First-principles data

Within optB88-vdW//rev-vdW-DF2, CH₂CH(C)O* + O* → CHCH(C)O* + OH* on Mo(111) (remark: not checked against measurements) is found to have a reaction energy (each species adsorbed separately) of 0.22 eV.
Within rev-vdW-DF2, the reaction Ru(Me-amd)(CO)2* → Ru(CO)2* + Me-amd* on Ru(0001) (Me-amd: N,N'-dimethylacetamidinate) (remark: this method puts whole depositions too far uphill) is found to have a reaction energy (each species adsorbed separately) of 0.10 eV.